HfO2 (polar orthorhombic, No. 29) doped with Y and W on 12.5% and 6.25% of the cation sites respectively, 0 GPa, one Hf26Y4W2O64 quasirandom supercell, spatially uniform +P to −P switching, tetragonal pathway
functional: HSE06 on r2SCAN+rVV10 geometries
remark: not checked against measurements; probably an upper bound
transition-state energy for polarization switching, relative to the initial polar state: 27.1 meV per formula unit

Ru(10-10) with 4.4×10¹⁴ F/cm² on its terrace, etch step *RuF2 + *F → RuF3(g) (the Ru is an adatom, and takes F from the terrace), 0.92 nm² surface cell
functional: r2SCAN+rVV10
remark: not checked against measurements; its electronic state is in doubt; r2SCAN+rVV10's magnetism here may be an artefact; the open-shell product is less sure
product desorption energy: 4.71 eV

Cu2Al3 (P-3m1), free-standing 0.74 nm diameter [10-10] nanowire, 21-atom Al13Cu8 repeat unit, axial transport at 300 K
functional: RPBE on rescaled r2SCAN geometries
remark: not checked against measurements; partly reconstructed from the ideal cut
G_ball: 3.02 G₀
ballistic conductance normalised to cross-sectional area: 0.524 ×10¹⁵ S/m²
area-normalized ballistic conductance relative to bulk: 0.848
(σ/τ)/(σ/τ)_bulk at equal constant τ: 0.424

C2H4 on the clean TiN(111) surface, Ti-terminated, molecularly adsorbed at 1.08 per nm²
functional: rev-vdW-DF2
remark: may include a change of the slab's magnetic state; at best metastable, as a reacted form is lower in r2SCAN+rVV10
minimum C-Ti distance between adsorbate C and surface Ti: 2.17 Å

V_O–H complex near the Al2SiO5/GaN(0001) interface, 0.8 Å inside the a-Al2SiO5 layer, measured from interface 1 with the Ga-face (0001) of GaN
functional: HISS
remark: one site in one model; one charge is only metastable; the passivant doesn't stay bonded at the defect; the same calculation in HSE06 missed its lab check
defect transition level (+3/+2) above EV of GaN: 4.65 eV
defect transition level (+2/+1) above EV of GaN: -0.08 eV

W at the Ir(111)/α-Al2O3(0001) coincidence interface with Al-terminated α-Al2O3, area per solute 0.77 nm², supercell with 3:1 surface cells, rotation angle 30°, in-plane strains in Al2O3 of -1.1% and -1.1%
functional: r2SCAN
remark: this method missed its lab check; an idealized interface, with no sites tried inside the Al2O3; the cell's two interfaces act on each other across the thin layer
Rice-Wang embrittlement energy per solute atom, signed negative for embrittlers and positive for cohesion enhancers, solute ending up on the Ir fracture surface: 0.04 eV
change in work of separation per unit area (solute on the Ir fracture surface): 0.01 J/m²

the gas-phase protolysis HfCl4 + (CH3)3CNH2 → Hf((CH3)3CNH)Cl3 + HCl
functional: ωB97X-D3(BJ)
Hf–Cl interatomic distance for the bond that reacts in the first reactant: 2.31 Å
Hf-Cl Mayer BO (reacting bond, reactant 1): 1.17
net charge on the Hf atom in reactant 1 by Hirshfeld partitioning: 0.66 e
length of the reacting H–N bond in the second reactant: 1.02 Å
Mayer bond order of the reacting H-N bond in the second reactant: 0.99

the reaction SiH2I2* → SiH2I* + I* on Si-terminated C54-TiSi2(111) precovered with 17.6 Ti per nm², 1.36 nm² cell
functional: rev-vdW-DF2
remark: this method missed its lab check on clean surfaces' barriers; no saddle, as the path falls straight to the products; a reactant or product has no intact minimum; further bonds break past the saddle
maximum energy along the proposed reaction path, relative to the gas-phase reactant: -1.02 eV

GaAs, pair made of substitutional tin on the gallium site and a missing gallium atom (Sn_Ga–v_Ga), charge 0, spin 1, about Cs symmetry, nucleus: As with 3 Ga at 2.44 to 2.46 Å, with the most spin
functional: DD-PBE0 on HSE06 geometries
remark: probably depends on the cell's size; rough, as it's sensitive to the k-mesh
quadrupole coupling constant e²qQ/h of ⁷⁵As: 39.6 MHz

W (Pm-3n), A15 structure, uniaxial tension along [100], all other stress components relaxed
functional: r2SCAN
remark: past the first instability in r2SCAN
relative change in volume ΔV/V0 under 15% tensile strain: 8.4 %
relative change in volume ΔV/V0 under 17.5% tensile strain: 9.8 %
relative change in volume ΔV/V0 under 20% tensile strain: 11.2 %
relative change in volume ΔV/V0 under 22.5% tensile strain: 12.7 %
relative change in volume ΔV/V0 under 25% tensile strain: 14.2 %
relative change in volume ΔV/V0 under 27.5% tensile strain: 15.6 %

NbSi2 (P6222), free-standing 0.82 nm diameter [10-10] nanowire, 30 atoms per repeat, as Nb10Si20
functional: PBEsol on rescaled r2SCAN geometries
remark: not checked against measurements
excess energy with respect to bulk at 0 K: 0.985 eV atom⁻¹
(E − E_bulk)/A at 0 K (A the nominal surface area): 2.23 J/m²

Si–Si oxidation reaction between the HO2⁻ anion and the SiF3–SiH2SiH3 molecular cluster model of silicon in water, microsolvated by 3 additional H2O, c(etchant) = 1 mol/L, oxidation in multiple steps
functional: ωB97M-V/C-PCM//B3LYP-D4
remark: this method missed its lab check; no saddle was found, so a constrained structure stands in for it
G(TS1) − G(separated reactants) for Si–O bond formation with H transfer at 25 °C: 22.1 kJ mol⁻¹

Ga vacancy decorated with H near the Al2O3 on As-terminated In0.5Ga0.5As(001) interface, at a depth of 5.4 Å in In0.5Ga0.5As, measured from interface 1 between its upper As-terminated (001) face and Al2O3
functional: HSE06
remark: one site in one model; the defect moves or rebonds away from this site; not checked against measurements
binding energy of H (positive for bound) referenced to the H interstitial 9.1 Å deep in In0.5Ga0.5As, EF at the conduction-band minimum of In0.5Ga0.5As: 1.67 eV

amorphous Al2O3 film on amorphous In3GaZn2O8, O atom (bonded to 1 H at 0.97 Å and 2 In at 2.10 to 2.15 Å; bonded to the added H; 1.1 Å into the amorphous In3GaZn2O8 from the interface) at an O vacancy with added 2 H (charge +4; 2.3 Å into the amorphous In3GaZn2O8 from the interface) in a stack
functional: HSE06 ΔSCF
remark: atoms' shifts narrowly missed their lab check; one small model of the interface; includes a wider rearrangement of the stack; an unsure alignment; the passivant doesn't stay bonded at the defect; the defect has rebonded away from its first site
EB(O 1s, with defect) − EB(O 1s, same atom without defect): 2.89 eV

baddeleyite-type HfO2, pair made of substitutional calcium on the hafnium site and a missing oxygen atom (Ca_Hf–v_O), on O bonded to 3 Hf at 2.08 Å on average, magnetization 1 μB per cell at charge -1 and 0 μB per cell at charge -2, not the lowest-energy form at charge -2
functional: r2SCAN
remark: such barriers missed their lab check, and real ones can be far lower
electron capture barrier Eb (classical, CCD, initial charge state q = -1): 0.06 eV
non-radiative electron-capture barrier by Marcus theory, starting from charge state -1: 0.06 eV

rhombohedral perovskite LaAlO3, interstitial manganese (Mn_i) diffusion, path: the lowest for long-range travel, charge +2
functional: r2SCAN
remark: rough, as the host's stress is far from linear; a rival form or path lies close; not checked against measurements
migration volume ΔVm = ∂Em/∂P: 3.2 Å3

Zr–O bond cleavage by F⁻ in the zirconium silicate cluster model Zr(OSiH3)2(OH)-OSiH3 in aqueous solution, 3 additional explicit water molecules, 1 M etchant, pathway in which the metal first binds the incoming group
functional: ωB97M-V/SMD//B3LYP-D4
remark: this method missed its lab check; the change with temperature is unreliable; the metal has fewer neighbors than in many solids, so may react far more easily than its film; the metal may hold too few waters; ωB97M-V's barriers on metals are below measured ones; forms with a further bridge, which can be much lower, were left out
maximum Gibbs energy rise from the reactants or any minimum to a later transition state at 80 °C: 54.1 kJ mol⁻¹
log10 of the reaction rate per bond in 1/s from the Eyring equation at 80 °C with 1 M etchant: 4.9

amorphous ternary oxide containing gallium and zinc in a mole ratio of 2 to 1, Ga atom (bonded to 4 O at 1.80 to 1.99 Å), melt-quench model no. 4, without defects
functional: r2SCAN with semicore states
remark: such values missed their lab check; a learned potential made the glass
nuclear quadrupole coupling constant C_Q of ⁷¹Ga: 29.6 MHz

wurtzite AlN with Ca on 8.33% of the cation sites and Hf on 8.33% of the cation sites, (0001) film at +3% biaxial strain, one quasi-random Al40Ca4Hf4N48 cell, uniform polarization reversal through the layered hexagonal structure
functional: r2SCAN+rVV10
mean anion displacement relative to the cations: 0.990 Å
Z* of an anion averaged over its travel: -3.09 e

wurtzite BeO, pair made of a missing beryllium atom and a hydrogen interstitial (v_Be–H_i), charge 0, C1 symmetry, local vibrational mode: the only one, mainly a stretch of O-H
functional: r2SCAN
remark: a nearby empty level may soften the modes too much
ω_harm: 3363 1/cm
ω_harm (defect H → D): 2448 1/cm
harmonic frequency ω with an O atom 0.99 Å away from the defect's H labeled as ¹⁸O instead of ¹⁶O: 3353 1/cm

gaseous B(CF3)Cl2, name: dichloro(trifluoromethyl)borane
functional: binary-encounter-Bethe (BEB) theory on G0W0 levels//ωB97X-D3(BJ)
remark: not checked against measurements
electron-impact TICS at 15 eV: 0.586 Å²
electron-impact TICS at 20 eV: 2.77 Å²
electron-impact TICS at 30 eV: 6.80 Å²
electron-impact TICS at 50 eV: 10.8 Å²
electron-impact TICS at 70 eV: 12.1 Å²
electron-impact TICS at 100 eV: 12.4 Å²

the aqueous cleavage of the Si-N bond of SiF3-N(CH3)2 (a cluster model of SiCN) by HF2⁻, 3 further explicit waters, etchant at 1 mol/L, associative path
functional: r2SCAN-D4/SMD//B3LYP-D4
remark: this method missed its lab check; ωB97M-V's Si-N barriers are far below those from measured etch rates
maximum Gibbs energy rise from the reactants or any minimum to a later transition state at 25 °C: 55.8 kJ mol⁻¹
log10 of the reaction rate per bond in 1/s from the Eyring equation at 25 °C with 1 M etchant: 3.0

sublimation 2 Ho(O2CtBu)3(s) → Ho2C30H54O12(g), chain structure, space group P63/m, an ordered model of a disordered crystal
functional: rev-vdW-DF2
remark: this method missed its lab check on differences between like compounds; probably too high, as the crystal has no thermal expansion or disorder; the volume may be wrong, to judge by measurements; a very soft mode may overstate the entropy and pressure
Δ_subS at 298 K and 1 bar: 347 J/(mol K)

amorphous ternary oxide containing gallium and zinc in a mole ratio of 5 to 1, Ga atom (bonded to 5 O; 3.47 Å from the defect) at an O vacancy holding two H (charge +2; as one H on metal and a hydroxyl; the missing O was bonded to 3 Ga; nearest metals Ga at 1.8 Å, Ga at 2.0 Å, Ga at 2.2 Å, Ga at 3.1 Å and Zn at 3.6 Å)
functional: r2SCAN
remark: such values missed their lab check; a learned potential made the glass; the sign means little, as η is near 1
nuclear quadrupole coupling constant C_Q of ⁷¹Ga: 9.2 MHz
EFG tensor asymmetry: 0.98